Computed values

tetragonal Hf4VCN4 (No. 107) | MS0 (remark: doubtful: the cell isn't fully relaxed) | total magnetic moment per atom 0.00 μB per atom
cubic ordered Ni2Sn0.5Si0.5O4 (No. 216), ferromagnetic alignment | HSE06 hybrid DFT | total magnetic moment per atom 0.57 μB per atom